DFT results

## RaAgAu (P-6m2)
isotropic Eliashberg theory in PBEsol, with spin-orbit coupling results
T_c (iso. Eliashberg, w/ SOC): 0.0 K

## full-Heusler LiIrGa2
isotropic Eliashberg theory in PBEsol, with spin-orbit coupling results
T_c (iso. Eliashberg, w/ SOC): 3.8 K